First-principles data

We ran B3LYP-D3(BJ) saddle energies with OrbMol vibrations in Eyring rates on HF/trifluoroacetic acid at 210 °C and 10000 Pa (remark: the pressure is the additive's, beside 1,000 Pa of HF) and found that its proportion of the nitride etch rate attributable to the co-reactant is 0.99, its log10 of the nitride etch rate in nm/min is -0.92 and its common logarithm of the selectivity for the nitride is 5.66.